First-principles data

Within r2SCAN meta-GGA, orthorhombic SrCa (Pmma, No. 51) is found to have a plasma frequency ωp of 1.37 eV, a root-mean-square Fermi velocity of 2.89 ×10⁵ m/s, a product of electrical resistivity ρ and carrier mean free path λ of 86.8 ×10⁻¹⁶ Ω m², a minimum plasma frequency of 1.18 eV, a largest principal plasma frequency of 1.64 eV and a ρ0λ along the best axis of 62.0 ×10⁻¹⁶ Ω m². orthorhombic Sc2Mo3Si4 (Pnma, No. 62) was studied in r2SCAN meta-GGA, where its plasma frequency ωp equals 0.86 eV, its root-mean-square Fermi velocity equals 1.36 ×10⁵ m/s, its product of electrical resistivity ρ and carrier mean free path λ equals 99.7 ×10⁻¹⁶ Ω m², its minimum plasma frequency equals 0.70 eV, its largest principal plasma frequency equals 1.04 eV and its ρ0λ along the best axis equals 69.2 ×10⁻¹⁶ Ω m².